Computed values

reaction Ru(CH2CHCHCH2)(PhEt)* → Ru(CH2CHCHCH)(PhEt)* + H* on Ru(0001) precovered with 3.8 NH per nm², 1.59 nm² cell, PhEt: ethylbenzene by harmonic transition-state theory on RPBE//rev-vdW-DF2 (remark: may be too fast, as any rise to the separated fragments isn't counted; the reactant is unbound in this method, so this means little) -> log10 of the forward rate constant in s⁻¹ (200 °C) 7.6, log10 of the forward rate constant in s⁻¹ (300 °C) 8.5, log10 of the forward rate constant in s⁻¹ (400 °C) 9.1
NHNH(ads) → NHN(ads) + H(ads) on the Mo(321) surface by harmonic transition-state theory on optB88-vdW//rev-vdW-DF2 (remark: the same calculation in rev-vdW-DF2 missed its lab check on barriers) -> log10 of the forward rate constant in s⁻¹ (200 °C) 3.2, log10 of the forward rate constant in s⁻¹ (300 °C) 5.0, log10 of the forward rate constant in s⁻¹ (400 °C) 6.2, log10 of the backward rate constant in s⁻¹ (300 °C, per site at unit coverages) -0.5, log10 of the reaction probability per collision from the gas (300 °C) 0.0